Simulation summary

| Compound | System | Theory | Remark | Result |
|---|---|---|---|---|
| indium gallium oxide (amorphous, 2 In per 1 Ga) | In atom (bonded to 6 O; 3.26 Å from the defect) at an O vacancy (charge +2; the missing O was bonded to 1 In and 2 Ga; nearest metals Ga at 2.1 Å, In at 2.4 Å, Ga at 2.6 Å, In at 3.3 Å and In at 3.3 Å) | HSE06 on r2SCAN geometries | such values missed their lab check, which had only other elements; a learned potential made the glass | C_Q (e²qQ/h) of ¹¹⁵In 236 MHz |
| InGaZnO₄ in the amorphous state | In atom (neighbours O at 2.03, 2.09, 2.11, 2.22 and 2.26 Å; nearest metal Zn at 3.07 Å; 2.07 Å from the defect) at an O vacancy (charge +2; the missing O was bonded to 3 In; nearest metals In at 2.1 Å, In at 2.2 Å, In at 2.2 Å, Zn at 3.0 Å and In at 3.2 Å) | HSE06 on r2SCAN geometries | such values missed their lab check, which had only other elements; a learned potential made the glass | C_Q (e²qQ/h) of ¹¹⁵In -228 MHz; electric-field-gradient (EFG) asymmetry η 0.55 |
| In₂O₃ in the amorphous state | In atom (bonded to 5 O; 2.65 Å from the defect) at interstitial H (charge -1; as a hydroxyl; nearest metals In at 2.6 Å, In at 2.7 Å, In at 2.7 Å, In at 3.2 Å and In at 3.2 Å) | HSE06 on r2SCAN geometries | such values missed their lab check, which had only other elements; a learned potential made the glass; it may ionize in a larger cell; metals trap two of the electrons, and in HSE06 such forms are almost never as stable as charge +1; includes a lasting rearrangement of the glass | C_Q (e²qQ/h) of ¹¹⁵In -323 MHz |
| amorphous phase of In-Ga-Zn-O with 5:1:3 cation stoichiometry | In atom (bonded to 6 O; 3.83 Å from the defect) at an O vacancy holding one H (charge -1; as H on metal; the missing O was bonded to 1 Ga and 2 Zn; nearest metals Zn at 2.0 Å, Zn at 2.0 Å, Ga at 2.1 Å, In at 2.6 Å and Ga at 3.3 Å) | LAK on r2SCAN geometries | such values missed their lab check, which had only other elements; a learned potential made the glass; metals trap two of the electrons, and in HSE06 such forms are almost never as stable as charge +1 | C_Q (e²qQ/h) of ¹¹⁵In 125 MHz |
| amorphous phase of In-Ga-Zn-O with 3:1:1 cation stoichiometry | In atom (bonded to 5 O; 3.45 Å from the defect) at an O vacancy (charge 0; the missing O was bonded to 1 In and 2 Ga; nearest metals Ga at 1.6 Å, In at 1.7 Å, Ga at 2.4 Å, Zn at 2.6 Å and In at 3.4 Å) | r2SCAN meta-GGA | such values missed their lab check, which had only other elements; a learned potential made the glass | C_Q (e²qQ/h) of ¹¹⁵In -218 MHz; electric-field-gradient (EFG) asymmetry η 0.56 |
| amorphous phase of In-Ga-Zn-O with 10:1:1 cation stoichiometry | In atom (bonded to 5 O at 2.10 to 2.22 Å), pristine, quenched model 1 | r2SCAN with semicore states | such values missed their lab check, which had only other elements; a learned potential made the glass | C_Q (e²qQ/h) of ¹¹⁵In -135 MHz |
| amorphous phase of In-Ga-Zn-O with 4:2:3 cation stoichiometry | In atom (with a share of the trapped electrons; neighbours O at 2.11, 2.19, 2.21 and 2.26 Å; nearest metal In at 2.83 Å; 3.32 Å from the defect) at interstitial H (charge -1; as a hydroxyl; nearest metals Ga at 2.4 Å, Zn at 2.6 Å, Zn at 2.8 Å, In at 2.9 Å and Ga at 3.0 Å) | LAK on r2SCAN geometries | such values missed their lab check, which had only other elements; a learned potential made the glass; metals trap two of the electrons, and in HSE06 such forms are almost never as stable as charge +1 | C_Q (e²qQ/h) of ¹¹⁵In -333 MHz; electric-field-gradient (EFG) asymmetry η 0.56 |
| amorphous phase of In-Ga-Zn-O with 2:1:2 cation stoichiometry | In atom (bonded to 6 O at 2.12 to 2.35 Å), pristine, quenched model 2 | r2SCAN with semicore states | such values missed their lab check, which had only other elements; a learned potential made the glass | C_Q (e²qQ/h) of ¹¹⁵In 186 MHz |
| amorphous phase of In-Ga-Zn-O with 4:1:1 cation stoichiometry | In atom (bonded to 4 O; to 6 O without the defect; 2.98 Å from the defect) at an O vacancy holding two H (charge 0; as two H on metals; the missing O was bonded to 3 In and 1 Zn; nearest metals In at 2.1 Å, In at 2.1 Å, In at 2.1 Å, In at 3.3 Å and In at 3.8 Å) | HSE06 on r2SCAN geometries | such values missed their lab check, which had only other elements; a learned potential made the glass; includes a lasting rearrangement of the glass; the sign means little, as η is near 1 | C_Q (e²qQ/h) of ¹¹⁵In -314 MHz |
| indium gallium oxide (amorphous, 3 In per 1 Ga) | In atom (bonded to 5 O at 2.09 to 2.27 Å), pristine, quenched model 1 | HSE06 on r2SCAN geometries | such values missed their lab check, which had only other elements; a learned potential made the glass | C_Q (e²qQ/h) of ¹¹⁵In -188 MHz |
| amorphous In-Ga-Zn oxide (In:Ga:Zn = 3:2:1) | In atom (bonded to 4 O; to 5 O without the defect; 2.53 Å from the defect) at an O vacancy (charge +2; the missing O was bonded to 3 In and 1 Ga; nearest metals In at 2.1 Å, In at 2.5 Å, In at 2.5 Å, Ga at 2.8 Å and Ga at 3.7 Å) | r2SCAN meta-GGA | such values missed their lab check, which had only other elements; a learned potential made the glass | C_Q (e²qQ/h) of ¹¹⁵In 228 MHz; electric-field-gradient (EFG) asymmetry η 0.61 |
| indium zinc oxide (amorphous, 1 In per 1 Zn) | In atom (bonded to 4 O; to 6 O without the defect; 2.56 Å from the defect) at an O vacancy (charge +2; the missing O was bonded to 3 In and 1 Zn; nearest metals In at 2.1 Å, Zn at 2.5 Å, In at 2.6 Å, In at 2.6 Å and In at 3.5 Å) | r2SCAN meta-GGA | such values missed their lab check, which had only other elements; a learned potential made the glass; includes a lasting rearrangement of the glass | C_Q (e²qQ/h) of ¹¹⁵In -280 MHz; electric-field-gradient (EFG) asymmetry η 0.19 |